Computed values

PBEsol gives a neutral N interstitial in Hf2CO in R-3m (28-atom cell) a largest atomic shift in the host crystal of 1.968 angstrom. PBEsol predicts that trigonal Ge2SbAuTe5 in #156 has a density of states within about 0.2 eV of the Fermi energy of 0.553 states/eV per atom. PBEsol gives the (001) surface of NaMgF3 in Pnma (10.7 Å film) a surface energy per unit area of 0.67 J m⁻². PBEsol gives BAlAs2 in P3m1 a cell volume per atom of 18.1 A^3/atom.